When Ta$_4$GeB$_3$ (P6$_3$/mmc) is calculated with r²SCAN, the electrons per atom (filled shells, Ta 5d) is 3.9, the band centre from the Fermi level (filled shells, Ta 5d) is -3.35 eV, the electrons per atom (filled shells, Ge 4s) is 1.4, the band centre from the Fermi level (filled shells, Ge 4s) is -9.12 eV, the electrons per atom (filled shells, Ge 4p) is 2.8 and the band centre from the Fermi level (filled shells, Ge 4p) is -3.44 eV.